Simulation summary

orthorhombic C3MoY3 [Cmcm, no. 63], substitutional lanthanum impurity at the yttrium site (site 1 of 2), 8.33% La-doped by DFT (r2SCAN) => lattice constant a 8.880 Å, lattice constant b 10.57 Å, lattice constant c 5.197 Å, mean distance from the doped site to its 5 nearest neighbours 2.667 Å, change in volume per atom 1.412 %
WAlO4 [C2/m], Au substituting for W, 1 in 6 by BEEF-vdW => net spin moment of the cell 1 μB, largest spin moment on one atom 0.501 μB